DFT results

InAlP2 (P-4m2) with 6.25% Si substitution for P (1.4×10²¹ cm⁻³), ordered alloy, periodic array of neutral dopants, at the undoped r2SCAN lattice, no spin-orbit coupling / r²SCAN (remark: the same calculation in HSE06 missed its lab check) / calculated band gap change of the undoped host at the same hole concentration in a jellium background: 0.054 eV / optical mass of the pristine host at the same hole density with compensating jellium: 0.702 m0 / unscreened plasmon energy of the undoped host at matched hole density in a homogeneous neutralizing background: 1.63 eV
cubic ZnS (F-43m) with Br at 3.12% of the S positions and a dopant density of 8.0 × 10²⁰ /cm³, periodic array of neutral dopants, at the undoped r2SCAN lattice, no spin-orbit coupling / HSE06 on r2SCAN geometries (remark: this method missed its lab check) / calculated electron-induced band gap change in the pristine host (jellium model, equal carrier density): -0.094 eV
MgZnO2 (Pmc21) with Nb on 3.12% of the Mg sites (6.6×10²⁰ cm⁻³), ordered alloy, periodic array of neutral dopants, at the undoped r2SCAN lattice, no spin-orbit coupling / LAK on r2SCAN geometries (remark: the same calculation in HSE06 missed its lab check) / calculated electron-induced band gap change in the pristine host (jellium model, equal carrier density): -0.004 eV / shift of the absorption edge to higher energy in the dopant-free host with the same number of extra electrons in jellium: 0.742 eV / electron optical mass in the jellium-doped pure host at equal carrier density: 0.440 m0 / unscreened plasma frequency of the undoped host with the same number of electrons in a jellium background: 1.44 eV
F-43m AlSb host with silicon incorporated at 1.56% of the antimony lattice positions (2.7×10²⁰ cm⁻³), periodic array of neutral dopants, at the undoped r2SCAN+rVV10 lattice, no spin-orbit coupling / LAK on r2SCAN geometries (remark: the same calculation in HSE06 missed its lab check) / calculated band gap change of the undoped host at the same hole concentration in a jellium background: 0.007 eV / optical mass of the pristine host at the same hole density with compensating jellium: 0.406 m0 / unscreened plasmon energy of the undoped host at matched hole density in a homogeneous neutralizing background: 0.953 eV